ωB97M-V/SMD//B3LYP-D4 predicts that Si-O hydrolysis aided by F⁻ (aqueous, SiO2 modeled as the cluster SiF3-OSi(OH)3) (associative pathway, 3 additional explicit waters, etchant concentration 1 mol/L) (remark: this method missed its lab check) has an electronic energy ΔE of the third reaction intermediate (adduct) measured from the separated reactants of -72.0 kJ/mol and an electronic energy of the fourth transition structure (breaking of the Si–O bond) measured from the reactants at infinite separation of -70.0 kJ/mol.
ωB97M-V/SMD//B3LYP-D4 gives the reaction of H3PO4 with Ti(OH)3–OTi(OH)3 (model compound for TiO2) that cleaves the Ti–O linkage in aqueous solution (1 further explicit water, [etchant] = 1 M, path with the metal binding the incoming group first) (remark: this method missed its lab check; includes the metal's uptake of water; the metal may hold too few waters; forms with a further bridge, which can be much lower, were left out) an E_rel(Int3) vs. separated reactants, bond unbroken, new non-aqua group on the metal of -96.0 kJ/mol, an electronic energy of the fourth transition structure (breaking of the Ti–O bond) measured from the reactants at infinite separation of -84.7 kJ/mol and an electronic energy of the product complex relative to the isolated reactants of -60.2 kJ/mol.
ωB97M-V/SMD//B3LYP-D4 predicts that the aqueous cleavage of the Ge-O bond of GeF3-OSi(OH)3 (a cluster model of a silicate of Ge) by water (3 further explicit waters, in pure water, associative path) (remark: this method missed its lab check) has an electronic energy ΔE of the third reaction intermediate (adduct) measured from the separated reactants of -101.1 kJ/mol, a ΔE_el(TS4, H transfer) vs. separated reactants of -79.7 kJ/mol, an electronic energy ΔE of the fourth reaction intermediate (adduct) referenced to infinitely separated reactants of -79.2 kJ/mol, an electronic energy of the fifth transition state relative to the separated reactants (Ge-O breaks and H transfer) of -75.7 kJ/mol and an electronic energy of the product complex relative to the isolated reactants of -103.4 kJ/mol.
ωB97M-V/SMD//B3LYP-D4 gives acid hydrolysis of the Si–N bond in the silicon nitride cluster model Si(NHSiH3)2F-NHSiH3 by H3O⁺ in aqueous solution (associative pathway, 3 additional explicit waters, etchant concentration 1 mol/L) (remark: this method missed its lab check) an electronic energy ΔE of the third reaction intermediate (adduct) measured from the separated reactants of -59.0 kJ/mol.
ωB97M-V/SMD//B3LYP-D4 gives the cleavage of the Si-N bond in Si(NH2)2(OH)-NH2 (a Si3N4 model cluster) by aqueous F⁻ (associative pathway, 3 additional explicit waters, etchant concentration 1 mol/L) (remark: this method missed its lab check) an electronic energy ΔE of the third reaction intermediate (adduct) measured from the separated reactants of -43.5 kJ/mol.